{"formula": "LuScNb2O8", "sg": "#8", "xc": "DFT (PBEsol)", "remark": "doubtful", "mh* (harmonic average over directions) [m0]": 5.493}